Calculated properties

1. fluorinated m-ZrO2(-111) with 18.0 F/nm², reaction Zr* + F* + Hacnac(g) → Zr(acnac)* + HF(g) (acnac = 4-iminopent-2-en-2-olate) at a top Zr atom (originally bonded to 6 F; already out on the surface, 6.4 Å from its lattice site), rebuilt surface geometry, in-plane cell area 1.33 nm²: r²SCAN+rVV10 (remark: not checked against measurements; includes a rearrangement of the surface; the surface has many rebuilt forms, and lower ones may exist; the surface is metastable, as it has a lower form) ΔE_uptake of the ligand -0.97 eV
2. α-AlF3(01-12) at its fivefold site, reaction Al(tfac)* + F* + Htfac(g) → Al(tfac)2* + HF(g) (tfac = trifluoroacetylacetonate) at a top Al atom (originally bonded to 5 F), 1.92 nm² cell: HSE06-D3(BJ)//r²SCAN+rVV10 (remark: not checked against measurements; a state may be metastable) ΔE_uptake of the ligand 0.85 eV